Computed values

We ran ωB97M-V//ωB97X-D3(BJ) on the gas-phase dissociation C2H3F⁺ → CHF=CH + H⁺ (parent molecule: fluoroethylene) (remark: not checked against measurements) and found that its ΔE of dissociation at 0 K is 8.28 eV.

We ran ωB97M-V//ωB97X-D3(BJ) on the gas-phase dissociation AlMe3(NCMe)⁺ → AlMe2(NCMe)⁺ + CH3 (NCMe: acetonitrile) (remark: not checked against measurements) and found that its ΔE of dissociation at 0 K is 0.50 eV.

When the gas-phase dissociation GaH2Et⁺ → GaHEt⁺ + H is calculated with ωB97M-V//ωB97X-D3(BJ) (remark: not checked against measurements), the ΔE of dissociation at 0 K is 0.96 eV.

We ran ωB97M-V//ωB97X-D3(BJ) on [Sb(SiH₃)]⁻ → SiH₃ + Sb⁻ (gas phase) (remark: not checked against measurements) and found that its ΔE of dissociation at 0 K is 2.84 eV.

We ran ωB97M-V//ωB97X-D3(BJ) on the gas-phase dissociation GeMe(CF3)⁺ → GeMe⁺ + CF3 (remark: not checked against measurements) and found that its ΔE of dissociation at 0 K is 0.89 eV.

We ran ωB97M-V//ωB97X-D3(BJ) on the gas-phase dissociation FeH(CO)4⁺ → Fe(CO)4 + H⁺ (remark: not checked against measurements; far from the other functionals; a ground state's spin is unsure) and found that its ΔE of dissociation at 0 K is 8.34 eV.

When F⁺ elimination from RhOF₂⁺ in vacuum to yield RhOF is calculated with ωB97M-V//ωB97X-D3(BJ) (remark: not checked against measurements; a ground state's spin is unsure), the ΔE of dissociation at 0 K is 9.11 eV.

When the gas-phase dissociation HfH(NMe2)⁺ → HfH⁺ + NMe2 is calculated with ωB97M-V//ωB97X-D3(BJ) (remark: not checked against measurements; spin-contaminated), the ΔE of dissociation at 0 K is 4.44 eV.

When the gas-phase dissociation SnMe2(OH)⁺ → SnMe(OH) + CH3⁺ is calculated with ωB97M-V//ωB97X-D3(BJ) (remark: not checked against measurements), the ΔE of dissociation at 0 K is 4.39 eV.

When the gas-phase dissociation RhO(OH)2⁺ → Rh(OH)2 + O⁺ is calculated with ωB97M-V//ωB97X-D3(BJ) (remark: not checked against measurements; a ground state's spin is unsure), the ΔE of dissociation at 0 K is 7.12 eV.

We ran ωB97M-V//ωB97X-D3(BJ) on the gas-phase dissociation Ni(MeCp)F⁻ → Ni(MeCp)⁻ + F (remark: not checked against measurements; the double hybrid and the other functionals disagree; a ground state's spin is unsure) and found that its ΔE of dissociation at 0 K is 5.73 eV.

When the gas-phase dissociation SnEt⁻ → Sn + C2H5⁻ is calculated with ωB97M-V//ωB97X-D3(BJ) (remark: not checked against measurements; an atom's spin-orbit lowering may be too small), the ΔE of dissociation at 0 K is 3.16 eV.

We ran ωB97M-V//ωB97X-D3(BJ) on the gas-phase dissociation NbO(OH)2⁻ → Nb(OH)2 + O⁻ (remark: not checked against measurements) and found that its ΔE of dissociation at 0 K is 6.69 eV.

When removal of one neutral oxygen atom from gaseous RuOCl₃⁻ to leave RuCl₃⁻ is calculated with ωB97M-V//ωB97X-D3(BJ) (remark: not checked against measurements; unsure, as CCSD(T) disagrees), the ΔE of dissociation at 0 K is 4.11 eV.

When the gas-phase dissociation TeH(NMe2)⁺ → Te(NMe2) + H⁺ is calculated with ωB97M-V//ωB97X-D3(BJ) (remark: not checked against measurements), the ΔE of dissociation at 0 K is 8.44 eV.

We ran ωB97M-V//ωB97X-D3(BJ) on the gas-phase dissociation YH2(NH2)⁻ → YH(NH2)⁻ + H (remark: not checked against measurements) and found that its ΔE of dissociation at 0 K is 2.85 eV.

We ran ωB97M-V//ωB97X-D3(BJ) on the gas-phase dissociation i-C3F7I⁺ → CF3CFI + CF3⁺ (parent molecule: heptafluoro-2-iodopropane) (remark: not checked against measurements) and found that its ΔE of dissociation at 0 K is 2.54 eV.

When gas-phase elimination of atomic chlorine from InHCl₂⁺ yielding InHCl⁺ is calculated with ωB97M-V//ωB97X-D3(BJ) (remark: not checked against measurements), the ΔE of dissociation at 0 K is 0.78 eV.

When the gas-phase dissociation SiHMe2Cl⁻ → SiHMe2⁻ + Cl is calculated with ωB97M-V//ωB97X-D3(BJ) (remark: not checked against measurements; the ion is at best metastable), the ΔE of dissociation at 0 K is 3.24 eV.

When [Pt(CO)]⁻ → CO + Pt⁻ (gas phase) is calculated with ωB97M-V//ωB97X-D3(BJ) (remark: not checked against measurements; includes a large, rough spin-orbit shift), the ΔE of dissociation at 0 K is 1.77 eV.

When the gas-phase dissociation TaCl2(NMe2)⁺ → TaCl(NMe2) + Cl⁺ is calculated with ωB97M-V//ωB97X-D3(BJ) (remark: not checked against measurements; a ground state's spin is unsure; spin-contaminated), the ΔE of dissociation at 0 K is 11.26 eV.

When the gas-phase dissociation TaCl4(OiPr)⁻ → TaCl4 + OiPr⁻ is calculated with ωB97M-V//ωB97X-D3(BJ) (remark: not checked against measurements), the ΔE of dissociation at 0 K is 4.62 eV.

When the gas-phase dissociation Co(EtCp)H⁻ → CoH + EtCp⁻ is calculated with ωB97M-V//ωB97X-D3(BJ) (remark: not checked against measurements), the ΔE of dissociation at 0 K is 2.53 eV.

We ran ωB97M-V//ωB97X-D3(BJ) on the gas-phase dissociation GeH2(tBu)⁻ → GeH2⁻ + tBu (remark: not checked against measurements) and found that its ΔE of dissociation at 0 K is 2.30 eV.

When the gas-phase dissociation SbH2(OiPr)⁻ → SbH2⁻ + OiPr is calculated with ωB97M-V//ωB97X-D3(BJ) (remark: not checked against measurements), the ΔE of dissociation at 0 K is 1.52 eV.

When the breakup of the free Ga(NCO)⁺ cation into a neutral Ga atom and the fragment ion NCO⁺ is calculated with ωB97M-V//ωB97X-D3(BJ) (remark: not checked against measurements), the ΔE of dissociation at 0 K is 6.40 eV.

When the gas-phase dissociation Pt(MeCp)Me3⁺ → PtMe3 + MeCp⁺ is calculated with ωB97M-V//ωB97X-D3(BJ) (remark: not checked against measurements; a ground state's spin is unsure), the ΔE of dissociation at 0 K is 3.72 eV.

We ran ωB97M-V//ωB97X-D3(BJ) on the gas-phase dissociation MoCp(allyl)(CO)⁺ → MoCp(allyl) + CO⁺ (remark: not checked against measurements; a ground state's spin is unsure) and found that its ΔE of dissociation at 0 K is 9.69 eV.

When the gas-phase dissociation SiMe2(SMe)⁺ → SiMe2⁺ + SMe is calculated with ωB97M-V//ωB97X-D3(BJ) (remark: not checked against measurements), the ΔE of dissociation at 0 K is 4.40 eV.

We ran ωB97M-V//ωB97X-D3(BJ) on the gas-phase dissociation TaEtCl3⁻ → TaEtCl2⁻ + Cl (remark: not checked against measurements; a ground state's spin is unsure) and found that its ΔE of dissociation at 0 K is 5.01 eV.

When the gas-phase dissociation HfCpBr⁺ → HfCp⁺ + Br is calculated with ωB97M-V//ωB97X-D3(BJ) (remark: not checked against measurements; a ground state's spin is unsure; spin-contaminated), the ΔE of dissociation at 0 K is 4.19 eV.

When the gas-phase fragmentation of precursor ion RhO(OH)₂⁺ to product ion RhO(OH)⁺ and neutral OH is calculated with ωB97M-V//ωB97X-D3(BJ) (remark: not checked against measurements; a ground state's spin is unsure), the ΔE of dissociation at 0 K is 2.11 eV.